Formula	Symmetry	System	Functional	Remark	Result
tetragonal intermetallic Ta4W (100)	No. 87	7.3 Å thick layer	rVV10	doubtful: it includes the strain energy of another functional's geometry	specific surface energy 3.1 J/m^2
KTlHgSnTe4	I222	-	HSE06	-	calculated band gap Eg 1.5 eV
tetragonal AgAl3As2Se2	No. 115	-	PBEsol	-	C13 54.01 GPa; C33 92.80 GPa; C44 29.06 GPa; Poisson's ratio (Voigt–Reuss–Hill average) 0.329
MnRh6Al5	Cmmm	(010) surface, 12.6 Å film	HSE06	-	calculated band gap Eg 0.0 eV
monoclinic Y3Sc2InN6 (yttrium scandium indium nitride)	No. 12	(100)-oriented surface, 15.0 Å thick layer	LDA	-	VBM depth below vacuum 3.5 eV
tetragonal intermetallic La2Rh4CuSn3	No. 115	neutral native tin interstitial, 30-atom cell, chemical potentials of the pure elements	HSE06	doubtful: it includes the strain energy of another functional's geometry	formation energy E_f -0.1 eV
tetragonal Nb3B2 (niobium boride)	No. 127	-	rSCAN	-	near-Fermi-level density of states (DOS, window half-width ≈ 0.4 eV) 0.288 states/eV per atom
tetragonal HfZr3CN3 (110)	No. 99	4.6 Å thick layer	r²SCAN	-	WF 2.4 eV
orthorhombic Sc2CoAs (scandium cobalt arsenide)	No. 38	substitutional zinc on the arsenic site, 1 out of 6	PBEsol	-	near-Fermi-level density of states (DOS, window half-width ≈ 0.4 eV) 0.697 states/eV per atom
2H-VSe2	P63/mmc	sheet, 1 layer	rVV10	-	largest local spin magnetic moment μ_spin 0.998 μ_B; MAE (positive for easy axis) -0.173 meV per atom; magnetocrystalline anisotropy energy per unit film area (positive for an easy axis) -0.841 mJ/m²; orbital part of the moment on the most strongly magnetic element -0.006 μ_B
Ti2Pt	I4/mmm	Ag substituting for Pt, 1 in 9	r²SCAN	-	cell length a 3.143 Å; lattice parameter c 9.695 Å; ⟨d⟩ from the doped site to its 8 NNs 2.750 Å; change in average atomic volume 0.653 %
orthorhombic RbInPo	No. 63	-	PET-MAD-S 1.6 (machine-learned potential)	-	enthalpy of formation -0.7 eV atom⁻¹
cubic Mg4Nb4FeRu3Ni4	No. 215	-	BEEF-vdW	-	atomic volume 15 Å³ per atom
triclinic ordered In0.5Al0.5Se (100)	No. 2	4.9 Å thick layer	r²SCAN	-	VBM depth below vacuum 5.3 eV
cubic intermetallic TiFeIrGa	No. 216	-	HSE06	-	calculated largest energy gap near the Fermi level 1.345 eV; calculated highest occupied to lowest unoccupied eigenvalue gap 1.345 eV
tetragonal intermetallic MgSc5Pt4	No. 123	-	mBEEF	doubtful: it includes the strain energy of another functional's geometry	enthalpy of formation -1.1 eV atom⁻¹